Simulation summary

VAl5 (P6322), (10-10) surface plane, d_slab = 4.2 Å / PBEsol+DMFT / long-time d-shell moment in the paramagnet (maximum over sites) 2.886 μB / largest instantaneous d-shell magnetic moment 3.226 μB